Within RPBE//rev-vdW-DF2, Rh(C2H4)2Cp adsorbed on Rh(211) precovered with 7.9 O per nm² (slab area 1.78 × 10⁻¹⁴ cm² per cell) (remark: the same calculation in rev-vdW-DF2 missed its lab check on clean surfaces) is found to have a formation energy (against Rh(C2H4)2Cp(g)) of 1.84 eV and a weakening of adsorption relative to the clean surface (positive if weaker) of 2.10 eV.

Ir(C2H4)2Cp adsorbed on Ir(211) was studied in RPBE//rev-vdW-DF2 (remark: the same calculation in rev-vdW-DF2 missed its lab check; an adsorbate's ring lies on the surface, and has nearly left its metal; some starts fell apart, so it may be short-lived), where its formation energy (against Ir(C2H4)2Cp(g)) equals -2.34 eV and its formation energy relative to Ir(s), CH$_4$(g) and H$_2$(g) equals 9.34 eV.

adsorbed CCHCHCC on Al/Ru-terminated RuAl(110) was studied in r²SCAN+rVV10//rev-vdW-DF2 (remark: the same calculation in rev-vdW-DF2 missed its lab check; the slab's lower magnetic state isn't used), where its formation energy relative to CH$_4$(g) and H$_2$(g) equals 6.20 eV.